DFT results

crystal; symmetry; theory; theoretical bandgap energy [eV]
CsYS2; P63/mmc; HSE12s; 3.12